{"compound": "α-cristobalite SiO2(101) surface with 4.9 single silanol groups per nm²", "system": "N atom (in C16H36MgN4; bonded to H and 2 C; donating an H bond to O; one of 2 alike) of reacted bis(N,N'-diisopropylacetamidinato)magnesium (turned into C16H36MgN4 (with H2 from the slab, on O)), coverage = 0.61/nm2", "method": "PBEsol ΔSCF on r2SCAN+rVV10 geometries", "remark": "not checked against measurements; other products may be lower", "core-level N 1s binding-energy shift (relative to N bonded to 2 C and Mg in gaseous Mg(iPr-amd)2) [eV]": 2.18}